Sc$_3$InSe$_6$ (R3) by PET-OMat-S (machine-learned potential) => C$_{44}$ 25.40 GPa, frequency of the highest optical mode at Γ in the computed cell 258.0 1/cm, Poisson's ratio (Hill) 0.324, longitudinal sound velocity v$_l$ (polycrystalline) 4.456 km s⁻¹, polycrystalline transverse sound velocity 2.274 km s⁻¹, elastic Debye temperature θ$_D$ 258.9 K
PtPdNiGa (Pmmm) by PBEsol+SOC => net magnetization 0.1 Bohr magnetons per atom
PdNi$_2$ (P$\bar{3}$m1) by MACE-MPA-0 (machine-learned potential) => E$_{form}$ 0.1 eV/atom
ordered Hf$_{0.5}$Ti$_{0.5}$Ir (Pmma), superlattice period 4 + 4 by r2SCAN => calculated density 15.76 g/cm³, nearest-neighbor distance averaged over all atoms 2.714 Å, a-axis lattice constant 4.255 Å, b lattice parameter 3.584 Å, unit-cell edge length c 16.88 Å, mean bond length at the Hf site for 12-fold coordination 2.895 Å
YAsTe (Pnma) by PET-MAD-S 1.6 (machine-learned potential) => V/N 26 Å^3/atom
Lu$_4$Sb$_2$BiAs (R$\bar{3}$m), superlattice period 1 + 1 by HSE06 => E$_{form}$ -1.3 eV/atom
Al$_2$Te$_3$ (I4$_1$md) by SOGGA => V/N 34 Å^3/atom
Ti$_2$Tc$_2$NiPdAl$_2$ (P$\bar{4}$m2), superlattice period 1 + 1 by HSE06 (remark: doubtful: the average over energy may be far from the value at the Fermi level itself, and can even change the other way) => average DOS within approximately ±0.4 eV of the Fermi level 0.099 states/eV per atom
LiNbO3-type MgTiO$_3$ (R3c) by PBEsol+DMFT => maximum dynamically screened moment of a d shell in the paramagnetic state 0.042 Bohr magnetons, largest equal-time local magnetic moment of any d shell 1.169 Bohr magnetons
Ti2TaWMo2Co2 (Pmm2), 2 + 2 superlattice by MACE-MPA-0 (machine-learned potential) => V/N 15 Å^3/atom
CsLuTe$_2$ (R$\bar{3}$m) by PET-OMat-S+D3(BJ) (machine-learned potential) => G$_{VRH}$ 18.20 GPa, aggregate Young's modulus Y (VRH) 45.55 GPa, C$_{11}$ 53.40 GPa, C$_{12}$ 14.63 GPa, C$_{13}$ 20.12 GPa, C$_{33}$ 59.03 GPa
Ba₂HFI₂ (P4̄m2), 1:1 superlattice by PET-MAD-S 1.6 (machine-learned potential) => G$_{VRH}$ 15.68 GPa, aggregate Young's modulus Y (VRH) 39.52 GPa, frequency of the highest optical mode at Γ in the computed cell 759.5 1/cm, Poisson's ratio (Hill) 0.261, longitudinal sound velocity v$_l$ (polycrystalline) 3.043 km s⁻¹, polycrystalline transverse sound velocity 1.732 km s⁻¹